DFT results

| compound | case | method | remark | mean outward shift of the defect site's first shell of neighbours [Å] | largest shift of a host atom [Å] |
|---|---|---|---|---|---|
| Pt2STe | neutral vacant tellurium site (Va_Te) in a sheet, 36 atoms per supercell | DFT (LDA) | doubtful: a reported test of magnetic order or of stability may not show what is said of it | -0.038 | 0.877 |